Q: What does r²SCAN give for CrTe5 (Cmcm) (remark: doubtful: it includes the strain energy of another functional's geometry)?
A: The ΔHf is 0.0 eV atom⁻¹.

Q: What does HSE06 give for Y3Ga4N7 (R3m)?
A: The calculated density is 6.628 g/cm³, the mean nearest-neighbour (NN) spacing is 2.237 Å, the cell parameter a is 3.221 Å, the cell length c is 53.85 Å and the ⟨d⟩ from the Y site to its 6 NNs is 2.344 Å.

Task: estimate the SevenNet-0 (machine-learned potential) result for CuMnYSb2 (I-4m2) (remark: not the ground state; without LO-TO splitting).
Answer: highest-frequency Γ mode without LO–TO splitting 189 cm-1

Task: estimate the r²SCAN result for Pb2MgReO6 (Fm-3m).
Answer: calculated energy gap 0.0 eV

Task: estimate the HSE06 result for Sc4AsSe4 (C2/m).
Answer: calculated energy gap 0.0 eV

Q: What does r²SCAN give for TlRbSn2O3 (R-3m) (on the lattice of CsRbSn2O3)?
A: The median energy of optical transitions is 4.130 eV.

Task: estimate the BLYP result for Hg4FeHf (F-43m).
Answer: magnetic moment per atom 0.3 μB per atom

Q: What does B1WC give for SrCaNi4F12 (C2/m) (+2% biaxial strain in the (001) plane)?
A: The magnetic moment per atom is 0.4 μB per atom.

Task: estimate the r²SCAN result for W3NbSe7Te (P3m1) (uniaxial strain ε = -1.5% along [1-100]).
Answer: average DOS within approximately ±0.4 eV of the Fermi level 0.261 states/eV per atom

Task: estimate the HSE06+D3(BJ) result for NdSe3 (Cmcm) (at the lattice parameters of NdTe3).
Answer: calculated energy gap 0.0 eV

Q: What does LDA give for boron monoselenide (BSe) (R-3m) (pressurized to 1 GPa)?
A: The CBM effective mass is 0.33 m0.

Q: What does PBEsol give for ordered Fe2CoSi0.5Ge0.5 (P-4m2)?
A: The average DOS within approximately ±0.2 eV of the Fermi level is 0.438 states/eV per atom, the spin polarization P close to the Fermi level is 38.14 % and the maximum local spin moment is 2.641 Bohr magnetons.

Q: What does HSE06 give for Mg3Cd2ZnSe6 (P-4m2)?
A: The ΔHf is -1.1 eV atom⁻¹.

Q: What does PET-OMat-S (machine-learned potential) give for Au2MgGeS4 (Pmn21)?
A: The atomic volume is 24 Å^3/atom.

Q: What does r²SCAN give for ordered SnPbS0.5Se1.5 (P3m1)?
A: The cell parameter a is 5.082 Å, the cell length c is 12.37 Å, the calculated density is 5.526 g/cm³, the mean nearest-neighbour (NN) spacing is 2.835 Å, the shortest bond length from Pb to its first coordination sphere is 2.911 Å and the longest Pb bond length in the first coordination shell is 3.440 Å.

Q: What does r2SCAN+D3(BJ) give for krypton (Kr) (Fm-3m) (pressurized to 4.5 GPa)?
A: The calculated energy gap is 8.4 eV.
In the lab, Kr (solid, Fm-3m) at ambient pressure shows a band gap of 11.61 eV.

Q: What does PBEsol+DMFT give for ordered Zr0.75Ti0.25Sb (P3m1)?
A: The max. long-lived d moment (PM state) is 0.242 Bohr magnetons, the maximum equal-time d-shell moment is 1.687 Bohr magnetons and the QP mass enhancement is 1.119.

Task: estimate the r²SCAN result for NiCoP (P4/nmm) (remark: doubtful: the average over energy may be far from the value at the Fermi level itself, and can even change the other way).
Answer: average DOS within approximately ±0.2 eV of the Fermi level 0.167 states/eV per atom

Task: estimate the B3LYP result for Cu2SiSe3 (Cc) (+1.5% biaxial strain in the (010) plane).
Answer: calculated Eg (direct) 1.622 eV

Q: What does rev-vdW-DF2 give for Sn3TiS8 (P3m1)?
A: The atomic volume is 22 Å^3/atom.

Task: estimate the GAM result for In2B2PAs3 (Cm) (-0.75% biaxial strain in the (010) plane).
Answer: strain energy 1.304 meV atom⁻¹ and mean in-plane stress (negative in compression) -1.284 GPa

Task: estimate the PBEsol result for Zn3Ti5 (Cmmm) (at the lattice parameters of Ti5Al3).
Answer: calculated energy gap 0.0 eV

Q: What does r2SCAN+D3(BJ) give for cadmium selenide (CdSe) (P63/mmc) (initially NiAs-type)?
A: The cell parameter a is 3.996 Å, the cell length c is 6.632 Å, the calculated density is 6.931 g/cm³, the mean nearest-neighbour (NN) spacing is 2.841 Å and the shortest Cd nearest-neighbor distance is 2.841 Å.
In the lab, CdSe (cadmoselite, wurtzite type, P63mc) shows a density of 5.66 g/cm³ (X-ray density).

Task: estimate the LDA result for Co6RhMo (P4/mmm).
Answer: magnetic moment per atom 0.5 μB per atom

Q: What does MACE-MPA-0 (machine-learned potential) give for TlBa2SbO6 (P4/mmm)?
A: The elastic constant C44 is 44.16 GPa, the VRH Poisson's ratio is 0.265, the speed of sound (longitudinal, polycrystalline) is 4.837 km s⁻¹, the isotropic aggregate VS is 2.736 km s⁻¹ and the ΘD (elastic) is 361.3 K.

Task: estimate the AM05 result for Ga3CdZn2Sr3Ba3 (Imm2) (remark: doubtful: it includes the strain energy of another functional's geometry).
Answer: ΔHf -0.3 eV atom⁻¹

Q: What does B3PW91 give for MgHg2STe2 (I-4m2)?
A: The calculated Eg (direct) is 1.260 eV.

Task: estimate the PBEsol result for Ni6PdPt2Fe3 (Pmm2) (pressurized to 2.5 GPa).
Answer: average DOS within approximately ±0.4 eV of the Fermi level 0.939 states/eV per atom, spin polarization P close to the Fermi level -56.92 % and maximum local spin moment 3.060 Bohr magnetons

Task: estimate the r²SCAN result for PdNi3Ba2P8 (P-4m2).
Answer: average DOS within approximately ±0.4 eV of the Fermi level 0.360 states/eV per atom

Q: What does HISS give for ordered Ta0.5Nb0.5Co2 (P-3m1)?
A: The calculated energy gap is 0.0 eV.

Q: What does WC give for Ti2Rh2Co2ZnAl (Imma)?
A: The average DOS within approximately ±0.4 eV of the Fermi level is 0.581 states/eV per atom.

Q: What does PBEsol give for Ag6AsPS6 (R3) (at 1.5 GPa)?
A: The directionally averaged hole effective mass (harmonic mean) is 0.448 m0.